Compound, Symmetry, Functional, Remark, RbIr2As2–RbFe2As2 mixing energy (I4/mmm endmembers as reference) [meV/atom]
Rb2FeIr3As4, "C222, orthorhombic", r²SCAN, doubtful, -3.780